r²SCAN gives Be16C9U [P6_3/mmc, hexagonal] a formation energy of -0.26 eV atom⁻¹.
r²SCAN predicts that SiS2 [Pna21] has a total magnetic moment per atom of 0.00 Bohr magnetons per atom.
PBEsol predicts that IrBe2 [I4/mmm] has a cell volume per atom of 9.9 Å3/atom.
r²SCAN+D4 predicts that LaAgSeCl2 [Cmcm] has a formation energy of -1.87 eV atom⁻¹.
HSE06 gives NaI3Br3 [P1] a computed band gap of 1.93 eV.
an independent-particle absorption spectrum (r²SCAN+rVV10, shifted to HSE06's gap) gives Be4I16KNa7 [Pm, monoclinic] (gap: HSE06, wavelength: 589, thickness: 500) a computed absorption onset relative to the band gap of 0.06 eV, an optical constant n at 589 nm of 1.90 and a birefringence at 589 nm of 0.012.
r²SCAN predicts that ordered ZnTe0.5S0.5 [I-42d, tetragonal] has a formation energy of -0.74 eV atom⁻¹.
HSE06 gives AlCuLi2Sb2 [P-4m2, tetragonal] a computed direct band gap of 1.03 eV and a calculated density of 4.80 g cm⁻³.
r²SCAN predicts that Cd2Sr [P6_3/mmc, hexagonal] has a calculated density of 6.30 g cm⁻³, a ΔE vs. competing phases of 29 meV/atom, a cohesion energy of 1.66 eV atom⁻¹ and a density of states at the Fermi energy of 0.53 per eV per atom.
PBEsol, Reuss's bound at 300 K gives NNb2Si3Zr3 [P6_3/mcm, hexagonal] a Reuss-averaged bulk modulus at 300 K (PBEsol) of 184 GPa.
r²SCAN gives TlLuZrF10 [P21] a total magnetic moment per atom of 0.00 Bohr magnetons per atom.
r²SCAN gives CuO9W3 [P4/mmm, tetragonal] a v_F (rms) of 5.94 10⁵ m/s.
r²SCAN gives AgCsF6 [R-3, rhombohedral] a calculated density of 4.19 g cm⁻³ and a ΔE vs. competing phases of -25 meV/atom.
r²SCAN gives KGeSiH [P-3m1] a total magnetic moment per atom of 0.00 Bohr magnetons per atom.
r²SCAN, of the electrons alone, at long wavelengths predicts that F3NaRa [Pm-3m, cubic] has a Δn of 0.000 and an index of refraction of 1.558.
HSE06 gives CdSb2S4 [C2/m] a computed direct band gap of 2.12 eV.
r²SCAN predicts that Ag2Cl6Pd [P-31m, trigonal] has an electron effective mass for density of states calculations of 2.732 m_0, an electron effective mass in the lightest direction of 0.496 m_0, an electron effective mass in the heaviest direction of 1.157 m_0, a vertical energy gap from the conduction band edge to the next band up of 0.09 eV, a valence-band DOS effective mass of 1.687 m_0 and a lowest hole effective mass in any crystal direction of 0.946 m_0.
r²SCAN gives S4ScTa [I-4, tetragonal] a high-frequency dielectric constant ε_∞ of 4.79, a minimum optical vibrational frequency of 71 cm⁻¹, a highest zone-centre phonon wavenumber with the longitudinal-optical (LO) correction of 457 cm⁻¹, a greatest of the three principal refractive indices of 2.27 and a largest principal Born effective charge of Sc of 4.10 e.
perturbation theory for the dielectric response (r²SCAN) gives LiPSr [Pnma, orthorhombic] a high-frequency dielectric constant ε_∞ used in the polaron model of 7.09.
a learned potential, in random cells that it relaxed and DFT didn't predicts that AlLiMgPd [F-43m, cubic] (pair: Al Mg) has an E_ord (MLIP) of 9 meV/atom.
LDA gives CaCdSn [P-62m] (compare: structure) a volume in the local-density approximation of 24.47 Å3/atom and a formation energy in the local density approximation of -0.586 eV atom⁻¹.
r²SCAN predicts that CsNbO8P2 [C2/c, monoclinic] has a computed direct band gap of 3.20 eV.
r²SCAN predicts that C2Sc3Ta [R-3m, rhombohedral] has a cell volume per atom of 16.2 Å3/atom.
r²SCAN gives RbCdScTe3 [Cmcm] a formation energy of -1.15 eV atom⁻¹.
r²SCAN predicts that Cl4Li2Mg [Pc, monoclinic] has a formation energy of -2.06 eV atom⁻¹.
PBEsol, quasi-harmonic to first order gives HfOTi2 [Cmmm, orthorhombic] a PBEsol coefficient of linear thermal expansion (CLTE) at 300 K, averaged over the three axes of 7.9 ×10⁻⁶ K⁻¹, an average α_L (PBEsol, 300–1000 K) of 8.9 ×10⁻⁶ K⁻¹ and an average Grüneisen parameter at 300 K (PBEsol) of 1.46.
PBEsol with the coupling to phonons gives HgMg2Ra3 [P-3m1, trigonal] a γ of 12.30 mJ/(mol K²).
PBEsol gives Cu8KSe2 [Cmmm, orthorhombic] a square-wire resistivity ρ (w = 8 nm, T = 300 K) of 25.4 uOhm cm.
r²SCAN predicts that GeTiV [P4/nmm, tetragonal] has a formation energy of -0.63 eV atom⁻¹.
r²SCAN+rVV10 predicts that KLi3P [P-3m1] has a calculated density of 1.24 g cm⁻³ and a cohesion energy of 2.39 eV atom⁻¹.
r²SCAN gives BaH2N2Ra [I4_1md, tetragonal] a computed band gap of 1.63 eV.
r²SCAN+rVV10 predicts that In3S4 [Fd-3m, cubic] has a calculated density of 4.72 g cm⁻³, a ΔE vs. competing phases of 72 meV/atom, a cohesion energy of 3.57 eV atom⁻¹ and a density of states at the Fermi energy of 0.31 per eV per atom.